We ran HSE06 on trigonal lanthanum scandium borate (temperature: 100) and found that its phonon thermal conductivity in the direction of highest conductivity at 100 K from HSE06 Boltzmann transport calculations is 14.07 W/(m K), its isotopically pure mean κ_L at 100 K (HSE06, BTE) is 12.95 W/(m K), its four-phonon scattering rate normalized to the total rate for heat-carrying phonons at 100 K (BTE at the HSE06 level) is 13.8 %, its MFP below which phonons contribute 50% of κ_lat at 100 K (HSE06, BTE) is 55.3 nm, its aa component of the lattice thermal conductivity tensor at 100 K (phonon Boltzmann equation, DFT-HSE06) is 12.35 W/(m K) and its b-axis lattice thermal conductivity at 100 K (HSE06, phonon BTE) is 12.35 W/(m K).
When CuAu-I AlGaAs2 (temperature: 100) is calculated with HSE06, the phonon thermal conductivity in the direction of highest conductivity at 100 K from HSE06 Boltzmann transport calculations is 197.35 W/(m K), the isotopically pure mean κ_L at 100 K (HSE06, BTE) is 207.18 W/(m K), the four-phonon scattering rate normalized to the total rate for heat-carrying phonons at 100 K (BTE at the HSE06 level) is 2.2 %, the MFP below which phonons contribute 50% of κ_lat at 100 K (HSE06, BTE) is 1808.7 nm, the aa component of the lattice thermal conductivity tensor at 100 K (phonon Boltzmann equation, DFT-HSE06) is 197.35 W/(m K) and the b-axis lattice thermal conductivity at 100 K (HSE06, phonon BTE) is 197.35 W/(m K).